DFT results

crystal	space group	system	method	computed bandgap [eV]
MgGa2Te4	I422	at 4 GPa	DFT-LDA	0.0